Simulation summary

TaMoSe2Te2 [No. 187] | PBEsol | DOS within ~0.2 eV of E_F 0.845 states/eV per atom
Ti2Fe4SnC [No. 123], pressure: 8 GPa | PET-OMat-S (machine-learned potential) | V/N 11 A^3/atom
Ca4VCr2O10 [Cm] | r2SCAN | highest spin magnetic moment among all atomic sites 2.370 Bohr magnetons
ScAgO3 [No. 221] | LAK (remark: doubtful: it includes the strain energy of another functional's geometry) | heat of formation -0.9 eV atom⁻¹
Mo4Se5Te3 [No. 6] | PBE+D3(BJ) | heat of formation -0.5 eV atom⁻¹
TaW2 [Fmmm], +1.5% biaxial strain in the (001) plane | r2SCAN | V/N 17 A^3/atom
VMnAl2B2 [No. 38], (001) in-plane biaxial strain of +2% | PBEsol | V/N 11 A^3/atom
TaNbO4 [Pmmm] | rev-vdW-DF2 | DOS within ~0.4 eV of E_F 0.415 states/eV per atom